{"formula": "scheelite-type SrMoO4", "sg": "I41/a", "case": "Gd substituting for Sr, 1 in 4", "xc": "SCAN+rVV10", "net spin moment of the cell [μB]": 8, "largest spin moment on one atom [μB]": 6.852}
{"formula": "La6Al2O", "sg": "Fm-3m", "case": "neutral La-on-Al antisite, 36-atom cell", "xc": "DFT (PBEsol)", "density of states within about 0.4 eV of the Fermi level [states/eV per atom]": 1.208}
{"formula": "γ-TiAl", "sg": "P4/mmm", "case": "Ge substituting for Al, 1 in 16", "xc": "HSE06 hybrid DFT", "density of states within about 0.4 eV of the Fermi level [states/eV per atom]": 0.571}
{"formula": "Fr2HgF2Cl2", "sg": "No. 139", "xc": "r2SCAN meta-GGA", "mean electron mass [electron masses]": 0.53}
{"formula": "intermetallic Pt7Cu2", "sg": "No. 162", "case": "Au_Cu defect, 1 in every 6 substituted", "xc": "r2SCAN meta-GGA", "density of states within about 0.4 eV of the Fermi level [states/eV per atom]": 1.039}
{"formula": "scandium indium zinc selenide ScInZnSe3", "sg": "No. 63", "case": "(110) face, film thickness 11.2 Å", "xc": "optPBE-vdW", "remark": "doubtful: it includes the strain energy of another functional's geometry", "surface energy [J/m²]": 0.5}
{"formula": "strontium magnesium tin silicide SrMg2SnSi", "sg": "No. 107", "xc": "PET-MAD-S 1.6 (machine-learned potential)", "bulk modulus [GPa]": 46}
{"formula": "ordered Hf0.5Ti0.5NbO4", "sg": "No. 6", "case": "neutral Va_Nb defect (site 1 of 2), 24-atom cell, chemical potentials of the pure elements", "xc": "HSE06 hybrid DFT", "remark": "doubtful: it includes the strain energy of another functional's geometry", "defect formation energy [eV]": 6.7}